orthorhombic KFeSb2 (space group No. 51)
functional: r2SCAN+rVV10
magnetization M: 0.00 μB per atom

cubic CaMnO2 (space group No. 227)
functional: r2SCAN meta-GGA
largest atomic magnetic moment: 4.25 μB
magnetization: 0.00 T
energy change from FM to the most stable non-FM ordering: -22 meV per magnetic atom

orthorhombic K2PdTe2 (space group No. 71)
functional: DFT (PBE)
volume per atom: 33.7 Å^3/atom

orthorhombic Ho2ReIrB4 (space group No. 31)
functional: DFT (PBE)
remark: 4f moments left out
magnetization M: 0.00 μB per atom

tetragonal K2CuMnF8 (space group No. 83)
functional: r2SCAN meta-GGA
formation energy: -2.65 eV per atom

rhombohedral WIr2B3 (space group No. 155)
functional: r2SCAN meta-GGA
modulus of rigidity (G): 152 GPa
Young's modulus E: 396 GPa

Na3BO3 (space group Cmc21)
functional: QSGW
smallest direct gap from quasiparticle self-consistent GW: 8.98 eV

tetragonal Eu3Cr2O7 (space group No. 139)
functional: r2SCAN meta-GGA
largest atomic magnetic moment: 6.46 μB
magnetization: 0.00 T
absolute value of the spin polarization at EF: 0.0 %
energy change from FM to the most stable non-FM ordering: -37 meV per magnetic atom

CsTaN2 (space group I-42d)
functional: DFT (PBE)
mass density: 6.50 g cm⁻³
signed distance to the hull of all other phases (positive above): -207 meV atom⁻¹
cohesive energy (E_coh): 5.77 eV per atom

trigonal RbBiMgPdO6 (space group No. 149)
functional: r2SCAN meta-GGA
volume per atom: 17.1 Å^3/atom

wurtzite-derived BeSiN2
functional: DFT (PBE)
magnetization M: 0.00 μB per atom

monoclinic SmCu2O4 (space group No. 15)
functional: r2SCAN meta-GGA
remark: 4f moments left out
magnetization M: 0.00 μB per atom

Cs3TlF6 (space group R-3c)
functional: DFT (PBEsol)
calculated bandgap: 3.92 eV

tetragonal Nb5Bi4 (space group No. 87)
functional: r2SCAN meta-GGA
magnetization M: 0.00 μB per atom

orthorhombic Y2WO6 (space group No. 19), nonmagnetic calculation
functional: r2SCAN meta-GGA
formation energy: -3.30 eV per atom
lab value: Y2WO6 (P2/c): formation enthalpy = -2929 kJ/mol

orthorhombic Sc4Os3Ga5 (space group No. 38)
functional: r2SCAN meta-GGA
volume per atom: 16.5 Å^3/atom